the gas-phase ion-pair formation e⁻ + AlH3(CO) → AlH3⁻ + CO⁺ + e⁻ by PBE0-D3(BJ)//ωB97X-D3(BJ) (remark: not checked against measurements) -> thermochemical threshold energy at 0 K 14.01 eV
the gas-phase ion-pair formation e⁻ + TaCl5(NHMe2) → TaCl4(NHMe2)⁺ + Cl⁻ + e⁻ by ωB97M-V//ωB97X-D3(BJ) (remark: not checked against measurements) -> thermochemical threshold energy at 0 K 6.69 eV